## Ge2P3N [P21]
SCAN+rVV10 results
remark: doubtful: it includes the strain energy of another functional's geometry
E_f: 0.17 eV atom⁻¹

## MgCdZn5O7 [R3m]
HSE06 hybrid DFT results
E_f: -1.60 eV atom⁻¹